DFT results

formula & symmetry & case & method & remark & result \\
\hline
amorphous In-Ga-Zn-O (In:Ga:Zn = 2:1:3) & - & O atom (of a hydroxyl; neighbours Ga at 1.90 Å (which has 4 O), In at 2.61 Å (6 O); H at 0.984 Å; 0.98 Å from the defect) at interstitial H (charge +1; as a hydroxyl; nearest metals Ga at 2.4 Å, In at 2.6 Å, In at 2.7 Å, In at 2.8 Å and In at 3.1 Å) & LAK on r²SCAN geometries & such values missed their lab check; a learned potential made the glass; the sign means little, as η is near 1 & NQCC C_Q for ¹⁷O -5.77 MHz; quadrupolar asymmetry parameter η_Q 0.96 \\
Y3Al5O12 garnet & - & Cl(i) defect & DFT-HSE06 & a lower state may be missing; the host's gap may be too narrow; the guest may have taken a host atom's site; this method missed its lab check & (+3/+2) charge transition level above the VBM 0.94 eV; (+3/+2) charge transition level below the CBM 5.35 eV; (+2/+1) charge transition level above the VBM 1.48 eV; (+2/+1) charge transition level below the CBM 4.81 eV; (+1/-1) charge transition level above the VBM 2.87 eV; (+1/-1) charge transition level below the CBM 3.42 eV \\
α-cristobalite SiO2(101) surface with 4.9 single silanol groups/nm² & - & reaction O-GaMe2* + NH2 → O-GaMe(CH2)* + NH3 (hydrogen abstraction by a radical; following O-H* + GaMe3 → O-GaMe2* + CH4; the grafted Ga is bonded to one O and one OH of the surface), 1.63 nm² cell & HSE06-D3(BJ)//r²SCAN+rVV10 & not checked against measurements & reaction energy from separated reactants to separated products -0.30 eV; net energy change for adsorption plus surface reaction, starting from separated reactants and excluding product desorption -0.96 eV; energy cost of releasing the product molecule from the surface into the gas phase 0.66 eV \\
adsorbate-free α-Al2O3(0001) & - & ordered monolayer of the carboxylic acid C12H22O2 (R-COOH → RCOO* + H*, R = undec-10-enyl, H* on a surface anion), 2.56 molecules per nm², 1 per cell & rev-vdW-DF2 & - & gauche defect count of the molecular tails 0 per cell; average number of bonds anchoring the adsorbate to the surface 2 per molecule; average length of the bonds between the molecule's oxygen and surface aluminum 1.89 Å \\
amorphous HfO2 with 6.7×10¹⁴ F atoms/cm² & - & reaction Hf* + 4 F* + NH3(g) → Hf vacancy + HfF4(NH3)(g) at a top Hf atom (originally bonded to 5 F and 1 O), 1.19 nm² cell & rev-vdW-DF2//r²SCAN+rVV10 & not checked against measurements; one patch of a glass that a learned potential made; the surface is metastable, as it has a lower form & net reaction energy per atom removed 2.42 eV \\
adsorbed CHCCH on Rh(211) & - & - & RPBE//rev-vdW-DF2 & the same calculation in rev-vdW-DF2 missed its lab check & formation energy relative to CH4(g) and H2(g) 3.87 eV \\
wurtzite ZnO & P63mc & N on O's site next to N on O's site, charge -1, spin 1/2, about Cs symmetry, nucleus: Zn with 1 N at 1.93 Å and 3 O at 2.00 to 2.01 Å, 1.93 Å from the atom with the most spin, mean of 2 alike & DD-PBE0 on HSE06 geometries & the isotropic part lacks core polarization & a_iso(⁶⁷Zn) -15.9 MHz; ⁶⁷Zn anisotropic hyperfine constant b (A∥ = a + 2b) -1.14 MHz \\
bare Cu(111) slab & - & reaction Hf(NEtMe)4 → C12H31HfN4* + H* (by C-H scission; Hf(NEtMe)4 = tetrakis(ethylmethylamido)hafnium) at a full inhibitor layer of pyridine (bound by pyridine → C5H4N* + ½ H2; 4.7 per nm²), 1.48 nm² cell & optB88-vdW//r²SCAN+rVV10 & not checked against measurements; the inhibitors move aside, over an unknown barrier & reaction energy with the products still adsorbed, referenced to the separated reactants 1.48 eV \\
AlMe2Cl on Cl-terminated Si(100)-(2×1) with one Cl per dimer atom & - & coverage 0.85 per nm², intact & RPA+rSE@PBEsol//r²SCAN+rVV10 & not checked against measurements; counts from the monomer, though the vapour can be largely dimers; at best metastable, as a reacted form is lower in r2SCAN+rVV10 & E_ad (negative values indicate attraction to the surface) -0.40 eV \\
alpha-GaN & - & (F(N)–F(N)) defect complex, charge +2, C1 symmetry, atom: the defect's F with the longer distance to its nearest Ga, with 3 Ga and 1 F as neighbours & DFT-r2SCAN & - & Einstein frequency along the stiffest axis (all other atoms fixed) 332 cm-1; Einstein wavenumber along the intermediate principal axis (all other atoms fixed) 257 cm-1; lowest principal Einstein frequency of the atom with the rest of the lattice held fixed 227 cm-1 \\
amorphous InGaZnO4 of low density (5.24 g/cm³) & - & In atom (neighbours O at 2.06, 2.13, 2.17, 2.18, 2.28 and 2.42 Å; nearest metal In at 3.28 Å; 4.45 Å from the defect) at an O vacancy (charge +1; the missing O was bonded to 2 In and 2 Zn; nearest metals In at 1.8 Å, In at 2.1 Å, Zn at 2.2 Å, Zn at 2.3 Å and Ga at 3.4 Å) & DFT-r2SCAN & not checked against measurements; a learned potential made the glass; this method's Ga and In couplings were 30 to 70% too small in two measured radicals; the isotropic part lacks core polarization; this form is never the stable one in HSE06 & ¹¹⁵In Fermi contact hyperfine coupling 58.2 MHz; ¹¹⁵In hyperfine interaction along the principal axis of weakest coupling 55.5 MHz; ¹¹⁵In HFCC (intermediate-magnitude principal component) 56.0 MHz; ¹¹⁵In A-tensor principal value (largest by absolute value) 63.1 MHz \\
VSi2 & P6222, #180 & off-center substitutional O at the V site & DFT-r2SCAN & not checked against measurements & formation energy relative to the most stable O site in the extreme V-rich limit, where a native defect has zero formation energy 2.21 eV; formation energy relative to the most stable O site in the extreme Si-rich limit, where a native defect has zero formation energy 0.00 eV; E_f − E_f,min for O sites at mid-range chemical potentials 0.00 eV \\